First-principles data

- Sb3AsTe6 in P21/m, holes: r2SCAN + SOC (remark: The undoped crystal's own electrons and holes change the coefficient by 10 μV/K or more up to 10¹⁹ per cm³ at 300 K, up to 10²⁰ at 600 K and up to 10²⁰ at 900 K, and the second set's often at heavier doping and lower temperature too. Those values, of which some even have their sign reversed, hang on the gap, and on giving electrons and holes the same relaxation time. r2SCAN usually makes a gap too narrow. HSE06 gives these bands a gap of 0.28 eV) S (600 K, doping 1e+18 cm⁻³) -101 μV K⁻¹, S (600 K, doping 1e+19 cm⁻³) -63 μV K⁻¹, S (600 K, doping 1e+20 cm⁻³) 173 μV K⁻¹, S (600 K, doping 1e+21 cm⁻³) 71 μV K⁻¹
- ErHCl in R-3m, conduction electrons: HSE06 S (600 K, doping 1e+18 cm⁻³) -30 μV K⁻¹, S (600 K, doping 1e+19 cm⁻³) -31 μV K⁻¹, S (600 K, doping 1e+20 cm⁻³) -33 μV K⁻¹, S (600 K, doping 1e+21 cm⁻³) -38 μV K⁻¹
- CdGeO3 ilmenite in R-3, electrons: HSE06 + SOC S (600 K, doping 1e+18 cm⁻³) -402 μV K⁻¹, S (600 K, doping 1e+19 cm⁻³) -212 μV K⁻¹, S (600 K, doping 1e+20 cm⁻³) -69 μV K⁻¹
- TlSe-type InGaTe2, conduction electrons: r2SCAN + SOC (remark: The undoped crystal's own electrons and holes change the coefficient by 10 μV/K or more up to 10²⁰ per cm³ at 300 K, up to 10²⁰ at 600 K and up to 10²⁰ at 900 K, and the second set's often at heavier doping and lower temperature too. Those values hang on the overlap, and on giving electrons and holes the same relaxation time. r2SCAN can close a real gap. HSE06 gives these bands a gap of 0.05 eV) S (600 K, doping 1e+18 cm⁻³) -26 μV K⁻¹, S (600 K, doping 1e+19 cm⁻³) -35 μV K⁻¹, S (600 K, doping 1e+20 cm⁻³) -100 μV K⁻¹, S (600 K, doping 1e+21 cm⁻³) -47 μV K⁻¹
- two-layer pseudowollastonite (CaSiO3) in C2/c, holes: HSE06 + SOC S (600 K, doping 1e+18 cm⁻³) 776 μV K⁻¹, S (600 K, doping 1e+19 cm⁻³) 578 μV K⁻¹, S (600 K, doping 1e+20 cm⁻³) 379 μV K⁻¹, S (600 K, doping 1e+21 cm⁻³) 184 μV K⁻¹
- Ag2HgGeSe3S in Cm, conduction electrons: r2SCAN + SOC (remark: The undoped crystal's own electrons and holes change the coefficient by 10 μV/K or more up to 10¹⁸ per cm³ at 600 K and up to 10¹⁹ at 900 K, and the second set's often at heavier doping and lower temperature too. Those values hang on the gap, and on giving electrons and holes the same relaxation time. r2SCAN usually makes a gap too narrow. HSE06 gives these bands a gap of 0.82 eV) S (600 K, doping 1e+18 cm⁻³) -235 μV K⁻¹, S (600 K, doping 1e+19 cm⁻³) -140 μV K⁻¹, S (600 K, doping 1e+20 cm⁻³) -58 μV K⁻¹
- As2P in C2/m, conduction electrons: r2SCAN + SOC (remark: The undoped crystal's own electrons and holes change the coefficient by 10 μV/K or more up to 10¹⁸ per cm³ at 900 K, and the second set's often at heavier doping and lower temperature too. Those values hang on the gap, and on giving electrons and holes the same relaxation time. r2SCAN usually makes a gap too narrow. HSE06 gives these bands a gap of 1.47 eV) S (600 K, doping 1e+18 cm⁻³) -611 μV K⁻¹, S (600 K, doping 1e+19 cm⁻³) -414 μV K⁻¹, S (600 K, doping 1e+20 cm⁻³) -226 μV K⁻¹, S (600 K, doping 1e+21 cm⁻³) -81 μV K⁻¹
- ZnMoTeO6 in P21212, electrons: r2SCAN + SOC S (600 K, doping 1e+18 cm⁻³) -740 μV K⁻¹, S (600 K, doping 1e+19 cm⁻³) -542 μV K⁻¹, S (600 K, doping 1e+20 cm⁻³) -345 μV K⁻¹, S (600 K, doping 1e+21 cm⁻³) -161 μV K⁻¹
- PtCr2O8 in C2/m, p-type carriers: r2SCAN + SOC (remark: The undoped crystal's own electrons and holes change the coefficient by 10 μV/K or more up to 10¹⁹ per cm³ at 900 K, and the second set's often at heavier doping and lower temperature too. Those values, of which some even have their sign reversed, hang on the gap, and on giving electrons and holes the same relaxation time. r2SCAN usually makes a gap too narrow. HSE06 gives these bands a gap of 2.12 eV) S (600 K, doping 1e+18 cm⁻³) 755 μV K⁻¹, S (600 K, doping 1e+19 cm⁻³) 561 μV K⁻¹, S (600 K, doping 1e+20 cm⁻³) 362 μV K⁻¹, S (600 K, doping 1e+21 cm⁻³) 164 μV K⁻¹
- dibismuth triselenide in C2/m, p-type carriers: r2SCAN + SOC (remark: The undoped crystal's own electrons and holes change the coefficient by 10 μV/K or more up to 10¹⁹ per cm³ at 600 K and up to 10²⁰ at 900 K, and the second set's often at heavier doping and lower temperature too. Those values, of which some even have their sign reversed, hang on the gap, and on giving electrons and holes the same relaxation time. r2SCAN usually makes a gap too narrow. HSE06 gives these bands a gap of 0.57 eV) S (600 K, doping 1e+18 cm⁻³) -33 μV K⁻¹, S (600 K, doping 1e+19 cm⁻³) 412 μV K⁻¹, S (600 K, doping 1e+20 cm⁻³) 276 μV K⁻¹, S (600 K, doping 1e+21 cm⁻³) 106 μV K⁻¹
- α-silver antimony disulfide in C2/c, p-type carriers: r2SCAN + SOC S (600 K, doping 1e+18 cm⁻³) 741 μV K⁻¹, S (600 K, doping 1e+19 cm⁻³) 543 μV K⁻¹, S (600 K, doping 1e+20 cm⁻³) 346 μV K⁻¹, S (600 K, doping 1e+21 cm⁻³) 159 μV K⁻¹
- 6H-ZnSe in P63mc, holes: r2SCAN + SOC S (600 K, doping 1e+18 cm⁻³) 589 μV K⁻¹, S (600 K, doping 1e+19 cm⁻³) 391 μV K⁻¹, S (600 K, doping 1e+20 cm⁻³) 202 μV K⁻¹, S (600 K, doping 1e+21 cm⁻³) 77 μV K⁻¹
- Ca3AlN3 in P21/c, conduction electrons: r2SCAN + SOC S (600 K, doping 1e+18 cm⁻³) -620 μV K⁻¹, S (600 K, doping 1e+19 cm⁻³) -426 μV K⁻¹, S (600 K, doping 1e+20 cm⁻³) -262 μV K⁻¹, S (600 K, doping 1e+21 cm⁻³) -138 μV K⁻¹
- BaSrCu2Se2F2 in P4mm, conduction electrons: HSE06 + SOC S (600 K, doping 1e+18 cm⁻³) -456 μV K⁻¹, S (600 K, doping 1e+19 cm⁻³) -267 μV K⁻¹, S (600 K, doping 1e+20 cm⁻³) -134 μV K⁻¹
- AgCd2GaSe4 in I-42m, electrons: r2SCAN + SOC S (600 K, doping 1e+18 cm⁻³) -296 μV K⁻¹, S (600 K, doping 1e+19 cm⁻³) -127 μV K⁻¹
- HgC4N2H4Br2 in C2/m, conduction electrons: HSE06 + SOC S (600 K, doping 1e+18 cm⁻³) -655 μV K⁻¹, S (600 K, doping 1e+19 cm⁻³) -457 μV K⁻¹, S (600 K, doping 1e+20 cm⁻³) -264 μV K⁻¹, S (600 K, doping 1e+21 cm⁻³) -101 μV K⁻¹